Zr6CI12 (R-3): calculated and measured properties

Lattice constant c. Calculations give 10.33 Å with DFT-r2SCAN and 10.55 Å with DFT-HSE06. Measurements give 10.007 Å (hexagonal axes).

Lattice constant a. Calculations give 14.89 Å with DFT-HSE06 and 14.82 Å with DFT-r2SCAN. In the lab it is 14.508 Å (hexagonal axes).